Calculated properties

* F<sub>8</sub>Mn<sub>3</sub>Tl<sub>2</sub> (Cmmm, No. 65), (110) surface: r2SCAN+U surface energy per unit area 0.39 J m⁻²
* NaO<sub>6</sub>RuSr<sub>3</sub> (R-3c, No. 167), (10-11) surface: r2SCAN (remark: may be polar) surface energy per unit area 1.24 J m⁻²
* Se<sub>3</sub>Sn<sub>2</sub>Tl (Immm, No. 71), (010) surface: RPBE surface energy per unit area 0.02 J m⁻²
* CPbSc<sub>3</sub> (Pm-3m, No. 221), (100) surface: r2SCAN+rVV10 surface energy per unit area 1.46 J m⁻²
* Cr<sub>3</sub>Ni<sub>12</sub>Zn (P4/mmm, No. 123), (114) surface: r2SCAN surface energy per unit area 2.21 J m⁻²
* Hf<sub>2</sub>NZr<sub>6</sub> (P-3m1, No. 164), (10-10) surface: r2SCAN surface energy per unit area 1.92 J m⁻²
* Cu2MgSnTe4 (I-42m), (101) surface: r2SCAN surface energy per unit area 0.40 J m⁻²
* Co<sub>5</sub>Ga<sub>4</sub>Mn (R-3m, No. 166), (10-14) surface: r2SCAN surface energy per unit area 2.11 J m⁻²
* Sc4Sb3Se (R-3m), (01-15) surface: r2SCAN surface energy per unit area 0.68 J m⁻²
* Al<sub>2</sub>Pd<sub>5</sub>Si (Pbam, No. 55), (041) surface: LDA surface energy per unit area 1.68 J m⁻²
* Pt9Ag17Hg (R3m), (0001) surface: r2SCAN surface energy per unit area 0.99 J m⁻²
* Sr7CaCu16Si8Se32 (P1), (-111) surface: r2SCAN surface energy per unit area 0.32 J m⁻²
* AlCdZr<sub>2</sub> (P4/mmm, No. 123), (103) surface: r2SCAN surface energy per unit area 1.72 J m⁻²
* ordered Zr<sub>0.5</sub>Ti<sub>0.5</sub>C (R-3m, No. 166), (10-14) surface: PBEsol surface energy per unit area 1.78 J m⁻²
* Pd5AlP (P4/mmm), (001) surface: r2SCAN surface energy per unit area 1.70 J m⁻²
* MgNi<sub>2</sub>P (Pnma, No. 62), (110) surface, spin-restricted: r2SCAN surface energy per unit area 1.48 J m⁻²
* HfNiBi (F-43m), (110) surface, no spin: r2SCAN surface energy per unit area 0.84 J m⁻²
* CsCuO (I4/mmm, No. 139), (110) surface: r2SCAN+rVV10 surface energy per unit area 0.31 J m⁻²
* Cu3VTe2Se2 (Cmm2), (001) surface: r2SCAN+rVV10 surface energy per unit area 0.61 J m⁻²
* Ag<sub>8</sub>In<sub>7</sub>Se<sub>8</sub>TcTe<sub>8</sub> (C2, No. 5), (100) surface: r2SCAN+rVV10 surface energy per unit area 0.43 J m⁻²
* Ag<sub>9</sub>SrZn<sub>2</sub> (I4<sub>1</sub>/amd, No. 141), (001) surface: PBEsol surface energy per unit area 0.99 J m⁻²
* GeMn<sub>3</sub>Ti<sub>2</sub> (P6<sub>3</sub>/mmc, No. 194), (11-20) surface: r2SCAN surface energy per unit area 1.71 J m⁻²
* Bi<sub>3</sub>Sc<sub>4</sub> (I-43d, No. 220), (100) surface: r2SCAN surface energy per unit area 0.82 J m⁻²
* TiTaN (P2/m), (11-1) surface: r2SCAN surface energy per unit area 2.57 J m⁻²